Calculated properties

a-InGaZnO<sub>4</sub> at a low density of 5.24 g/cm³, O atom (bonded to 1 In and 2 Ga at 1.86 to 2.03 Å), quenched structure 4, no defects by HSE06 on r²SCAN geometries (remark: such values missed their lab check; a learned potential made the glass) -> quadrupole coupling C_Q of ¹⁷O 5.34 MHz